[RPBE//rev-vdW-DF2] reaction Al(Me-amd)I* → Al(Me-amd)* + I* on Al-terminated Ni2Al3(10-11), Me-amd: N,N'-dimethylacetamidinate: activation energy (E_a) relative to the adsorbed reactant state = 0.50 eV
[LAK on r2SCAN geometries] a-InGaZnO (In:Ga:Zn = 1:2:1), Ga atom (with a share of the trapped electrons; neighbours O at 1.84, 1.89 and 1.91 Å; nearest metal In at 2.85 Å; 1.7 Å from the defect) at an O vacancy (charge 0; the missing O was bonded to 1 In, 1 Ga and 1 Zn; nearest metals Ga at 1.7 Å, In at 1.8 Å, Zn at 1.9 Å, Ga at 3.7 Å and In at 4.0 Å) (remark: such values missed their lab check; a learned potential made the glass): C_Q(⁷¹Ga) = -15.0 MHz, EFG asymmetry parameter η = 0.24
[rev-vdW-DF2] H/Si(100)-(2×1) at 1 ML coverage (one H on each dimerized Si), band of the rock of CH3 bonded to Si (the 3rd highest in wavenumber of 3 such; one mode per cell) at the reacting site after the step Si-H* + SiMe3(NMe2) → Si-SiMe3* + HNMe2, 1.2 nm² cell (remark: not checked against measurements; the product may have lower forms): IR intensity per cell with the field normal to the surface = 0.0 km/mol
[HSE06-D3(BJ)//r2SCAN+rVV10] clean GaSb (110), reaction P (adatom) + Sb (top layer) → P (top layer) + Sb (adatom) (incorporation of an adatom), 1.58 nm² cell (remark: not checked against measurements; includes a rearrangement of the surface): incorporation energy (negative if favorable) = -0.42 eV
[r2SCAN+rVV10] bare Ru(0001) surface, band of the antisymmetric Co-C stretch of CH bonded to two C and Co (one mode per cell) at the reacting site after the step CoCp(CO)2 → Co(C5H5)(CO)* + CO*, 1.0 nm² cell (remark: such values missed their lab check in r2SCAN+rVV10; the product may have lower forms): harmonic wavenumber = 372 cm^-1, ω_harm (D in place of H) = 356 cm^-1
[CCSD(T)//ωB97X-D3(BJ)] the gas-phase dissociative ionization e⁻ + AuCl(PF3) → Au(PF3)⁺ + Cl + 2 e⁻ (remark: not checked against measurements): thermochemical threshold E_th(0 K) = 11.71 eV
[rev-vdW-DF2] amorphous InGaZnO4 with 6.9 OH per nm², band of the Ga-O stretch of OH bonded to Ga (the lower in wavenumber of 2 such; one mode per cell) at the reacting site before the step O-H* + TiCl4 → O-TiCl3* + HCl, 1.2 nm² cell (remark: not checked against measurements; one small patch, and a learned potential made the glass): IR intensity per cell with the field normal to the surface = 11 km/mol
[HSE] monoclinic ZrO2 [#14], Cr-for-Zr substitution, charge 0, spin 1, about C1 symmetry, nucleus: Zr with 7 O at 2.06 to 2.28 Å, 3.27 Å from the atom with the most spin (remark: hardly checked against measurements for such a metal; the isotropic part lacks core polarization): ⁹¹Zr anisotropic hyperfine coupling constant b (A∥ = a + 2b) = -0.55 MHz
[r²SCAN] BN [F-43m], recoiling N atom, bonded to 4 B, 184-atom cell at 0 K, kicked about 3° off [-1-1-1], 3° from pointing at a bonded neighbour, on a line that passes 0.1 Å from the B atom 1.6 Å ahead, one trajectory after a recoil of 97.2 eV (remark: not checked against measurements; run without spin, though a magnetic state lies lower): stored energy E_stored of the displacement damage after structural relaxation = 20.23 eV
[transition-state theory on rev-vdW-DF2//r2SCAN+rVV10] alpha-cristobalite SiO2 (101) surface, single silanol coverage 4.9 /nm², reaction O-Cu(hfac)* + H2 → O-CuH* + Hhfac (co-reactant's ligand exchange; following O-H* + Cu(hfac)2 → O-Cu(hfac)* + Hhfac; the grafted Cu is bonded to one O of the surface), 1.63 nm² cell (remark: r2SCAN+rVV10 missed its lab check on barriers; the products lie above the transition state): log10(rate/s⁻¹) per free site from the gas at 1 Torr, 100 °C = -8.9, log10(rate/s⁻¹) per free site from the gas at 1 Torr, 200 °C = -6.2, log10(rate/s⁻¹) per free site from the gas at 1 Torr, 300 °C = -4.4, log10(rate/s⁻¹) per free site from the gas at 1 Torr, 400 °C = -3.2
[HSE] HfZrO4 [Pc], F on O's site next to interstitial H, on the O site with 1 Hf + 2 Zr neighbours at a mean 2.11 Å, net spin 1 μB at charge +1 and 0 μB at charge 0, in a metastable form at charge 0 (remark: one charge is never the lowest (negative U); from an extrapolated curve; such barriers missed their lab check, and real ones can be far lower): ΔE_b for electron capture, q = +1 (classical, from potential energy curves along the configuration coordinate) = 0.13 eV, E_b (Marcus), electron capture, q = +1 = 0.12 eV
[r2SCAN ΔSCF on r2SCAN+rVV10 geometries] pristine Pd(111), F atom (in F5W; bonded to W; F-W 1.89 Å; one of 4 alike) of the adsorbed product of the step WF6 → WF5* + F*, coverage 0.95 per nm² (remark: its lab check passed, but had no case like this; the product may have lower forms): binding energy of the F 1s photoemission line (zero at the Fermi level, calibrated using one measured line) = 683.61 eV